DFT results

Ba2ZrPbO6 (space group Fm-3m), +1% uniaxial strain along [111], other dimensions held; vdW-DF-C09; computed band-gap energy: 1.80 eV
Al4 Au1 Pd1 Y2 (space group No. 38); OFR2; density of states within about 0.2 eV of the Fermi energy: 0.256 states/eV per atom
PbSnO3 (space group R-3); DFT (PBEsol) (remark: without LO-TO splitting); highest phonon wavenumber at q = 0 (without LO–TO splitting): 610 cm⁻¹
Ta4TiVN6 (space group P-6); r2SCAN+SOC; volume: 10.8 Å^3/atom
Hf1 K2 Pb1 Te4 (space group No. 10), at p = 2 GPa; r2SCAN meta-GGA; computed band-gap energy: 0.47 eV
C1 I1 La1 N2 (space group No. 11); HSE06+BSE; refractive index n at 589 nm with electron-hole interaction: 2.479
Ag1 Au3 (space group No. 25), at p = 3 GPa; r2SCAN meta-GGA; density of states within about 0.2 eV of the Fermi energy: 0.310 states/eV per atom; mean magnitude of the group velocity on the Fermi surface: 11.01 10⁵ m/s
Ag2 Mg1 S4 Si1 (space group No. 111); r2SCAN meta-GGA; harmonic mean of the directional hole effective masses: 1.125 m_e